Calculated properties

According to r²SCAN, Ti on Sn's site in Zn2SnO4 (P4122) has a distance from the Ti atom to its nearest neighbour, O (charge 0) of 1.88 Å and a displacement of the Ti atom from the lattice site (charge 0) of 0.09 Å.
According to HSE06, substitutional titanium on the zirconium site in t-zirconium dioxide (remark: this charge state isn't settled) has a distance from the Ti atom to its nearest neighbour, O (charge -3) of 2.11 Å and a displacement of the Ti atom from the lattice site (charge -3) of 0.26 Å.